{"formula": "alpha-aluminum oxide", "sg": "R-3c", "case": "Pt substituting for Al, charge state -3", "xc": "r²SCAN", "remark": "such values missed their lab check, which had only other elements", "initial-state Al 2p binding-energy shift from the perfect crystal (one atom 2.4 Å from the defect's centre) [eV]": -0.99, "initial-state Al 2p binding-energy shift from the perfect crystal (one atom 2.7 Å from the defect's centre) [eV]": -1.08, "initial-state Al 2p binding-energy shift from the perfect crystal (one atom 2.8 Å from the defect's centre, the lower in value of 2 sorts there) [eV]": -0.95, "initial-state Al 2p binding-energy shift from the perfect crystal (one atom 2.8 Å from the defect's centre, the higher in value of 2 sorts there) [eV]": -0.66, "initial-state Al 2p binding-energy shift from the perfect crystal (one atom 3.0 Å from the defect's centre) [eV]": -1.42, "initial-state Al 2p binding-energy shift from the perfect crystal (one atom 3.4 Å from the defect's centre) [eV]": -1.60}